Formula; Symmetry; Case; experimental value; Functional; Remark; Result
RhPo2; Pa-3; -; -; PBEsol with the coupling to phonons; -; γ 9.16 mJ/(mol K²)
Zn3In2O6; R3m; -; Zn3In2O6 (lamellar, wurtzite-type ZnO slabs interspersed with InO3 lamella, R-3m): band gap 2.6 eV; r2SCAN; -; theoretical electronic band gap 1.1 eV
FeIr7; Fm-3m; -; -; r2SCAN; -; V/N 14 A^3/atom
Ta2Co3Si; P6_3/mmc; -; -; r2SCAN+rVV10; -; formation energy from the elements -0.4 eV/atom
Pd2AgH; P-3m1; -; -; PBEsol; -; magnetization M 0.0 μ_B/atom
AgSCN; P6_3mc; -; -; r2SCAN; -; magnetization M 0.0 μ_B/atom
RbK2ScV2O8; P-3m1; -; -; r2SCAN; without LO-TO splitting; maximum zone-center phonon frequency (no LO-TO splitting) 962 cm^-1
Sc5Tl3; I4/mcm; -; -; r2SCAN; -; Fermi speed 1.79 10⁵ m/s
Ba3Ga2N4; Pnna; gap: HSE06, wavelength: 589, thickness: 500; -; r2SCAN with independent particles and HSE06's gap, at long wavelengths; -; "static refractive index in the independent-particle approximation 2.45; static birefringence Δn (IPA) 0.070"
Ti4C2H3; P3m1; -; -; r2SCAN; -; "crystallographic density D_x 4.41 g/cm^3; ΔE vs. competing phases -1 meV/atom; E_coh 5.38 eV/atom; DOS at E_F 0.30 per eV per atom"
Co2Rh2CuB2; Cmmm; -; -; PBEsol; -; magnetization M 0.0 μ_B/atom
Be10P2Se7; P3m1; -; -; r2SCAN+rVV10; -; formation energy from the elements -0.8 eV/atom
BaGa2O3S; Imm2; -; -; HSE06; -; theoretical electronic band gap 4.4 eV
NaSi2P3; Cmc21; start: r²SCAN; -; GW (G₀W₀@r2SCAN); -; theoretical electronic band gap 2.3 eV
Rb2CuAlSb2; Pmmn; -; -; HSE06; -; theoretical electronic band gap 0.6 eV
cubic ThTaN3; -; -; -; r2SCAN; -; "shear modulus 151 GPa; Young's modulus 379 GPa"